Calculated properties

| crystal | symmetry | functional | remark | E_f [eV per atom] |
|---|---|---|---|---|
| NbO5Ta | No. 26 | DFT-LDA | doubtful: it includes the strain energy of another functional's geometry | -2.97 |